Calculated properties

At the HSE06 level, an O atom (bonded to 2 In at 2.06 to 2.32 Å and 1 Hf at 2.21 Å; 2.3 Å from the defect's centre; 1.2 Å into the amorphous In2O3 from the interface) at an O vacancy with 2 N in place of 2 O beside it (charge +2; 0.6 Å into the amorphous In2O3 from the interface) in a stack of amorphous HfO2 on amorphous In2O3 (remark: one small model of the interface; includes a wider rearrangement of the stack) shows an oxygen partial atomic charge (IAO scheme, ground state) of -0.81 e.
At the HSE06 level, an O atom (bonded to 3 Al at 1.77 to 1.87 Å; 2.7 Å from the defect's centre; 2.2 Å into the amorphous Al2O3 from the interface) at an O vacancy with added F (charge +1; 0.9 Å into the amorphous Al2O3 from the interface) in a stack of Al<sub>2</sub>O<sub>3</sub> on In<sub>0.5</sub>Ga<sub>0.5</sub>As(001) with As termination (remark: one small model of the interface; the alloy is an ordered stand-in) shows an oxygen partial atomic charge (IAO scheme, ground state) of -0.89 e.
At the HSE06 level, an O atom (bonded to 1 Si at 1.59 Å and 1 Ga at 1.79 Å with an angle of 121°; 3.0 Å from the defect's centre; 1.3 Å into the amorphous SiO2 from the interface at the N face (000-1) of GaN) at an N dangling bond (backed by three Ga) with O in place of the N (charge 0; 1.0 Å into the GaN from the interface at the N face (000-1) of GaN) in a stack of GaN/SiO<sub>2</sub> heterostructure formed on the polar surfaces of GaN (remark: one small model of the interface) shows an oxygen partial atomic charge (IAO scheme, ground state) of -0.86 e.
At the HSE06 level, an O atom (bonded to 1 H at 0.99 Å and 2 In at 2.08 to 2.14 Å; bonded to the added H; 1.0 Å into the amorphous InGaZnO4 from the interface) at a Ga vacancy with added 2 H (charge -1; 2.4 Å into the amorphous InGaZnO4 from the interface) in a stack of amorphous SiO2 on amorphous InGaZnO4 (remark: one small model of the interface; includes a wider rearrangement of the stack; atoms move off their sites) shows an oxygen partial atomic charge (IAO scheme, ground state) of -0.80 e.
At the HSE06 level, an O atom (bonded to 2 Zn at 1.92 to 1.97 Å and 2 In at 2.13 to 2.35 Å; 5.0 Å from the defect's centre; 2.9 Å into the amorphous InGaZn4O7 from the interface) at an O vacancy (charge 0; 0.6 Å into the amorphous InGaZn4O7 from the interface) in a stack of a-HfO<sub>2</sub>-coated a-InGaZn<sub>4</sub>O<sub>7</sub> (remark: one small model of the interface) shows an oxygen partial atomic charge (IAO scheme, ground state) of -1.11 e.
At the HSE06 level, an O atom (bonded to 2 Si at 1.61 to 1.63 Å with an angle of 136°; 3.3 Å from the defect's centre; 1.4 Å into the amorphous SiO2 from the interface) at a Ge dangling bond (backed by two Si and one Ge) (charge 0; spin moment 1 μB; 0.9 Å into the Si0.5Ge0.5 from the interface) in a stack of SiO<sub>2</sub> on strain-relaxed Si<sub>0.5</sub>Ge<sub>0.5</sub>(001) (remark: one small model of the interface; the alloy is an ordered stand-in) shows an oxygen partial atomic charge (IAO scheme, ground state) of -0.91 e.
According to HSE06, an O atom (bonded to 4 Hf at 2.10 to 2.38 Å; 2.7 Å from the defect's centre; 4.2 Å into the amorphous HfO2 from the SiO2/HfO2 interface nearest the channel's lower face) at an O vacancy (charge 0; 4.8 Å into the amorphous HfO2 from the SiO2/HfO2 interface nearest the channel's upper face) in a stack of HfO2/SiO2 on Si(110) (remark: one small model of the interface) has an oxygen partial atomic charge (IAO scheme, ground state) of -0.81 e.
According to HSE06, an O atom (bonded to 3 Zn at 2.00 to 2.07 Å and 1 In at 2.17 Å; 6.0 Å from the defect's centre; 6.9 Å into the amorphous InGaZn4O7 from the interface) at N on O's site with added H (charge +3; spin moment 1 μB; 5.8 Å into the amorphous InGaZn4O7 from the interface) in a stack of a-Al<sub>2</sub>O<sub>3</sub>-coated a-InGaZn<sub>4</sub>O<sub>7</sub> (remark: one small model of the interface; includes a wider rearrangement of the stack; atoms move off their sites) has an oxygen partial atomic charge (IAO scheme, ground state) of -1.22 e.